Calculated properties

Q: What does optB88-vdW give for NaCl-type silver fluoride (uniaxial strain ε = -2.4% along [001]) (remark: doubtful)?
A: The lowest optical phonon at the zone centre (negative if imaginary) is 150.0 cm⁻¹.